Calculations on MgCu$_{2}$SiSe$_{3}$Te(010) (space group Cm) (8.2 Å film) with HISS yield an ionization potential of 6.48 eV.
Calculations on SrAuSn$_{2}$ (space group Cmcm) with r2SCAN yield a mean atomic volume of 27.7 Å^3/atom.
Calculations on CaLaCo4P4 (space group P4/mmm) with r2SCAN yield a mean atomic volume of 15.0 Å^3/atom.
With PBEsol, we obtain for the (101) surface of Cu2CoBr4 (space group I-42m) (14.8 Å film) a largest local spin magnetic moment μ$_{spin}$ of 2.239 Bohr magnetons.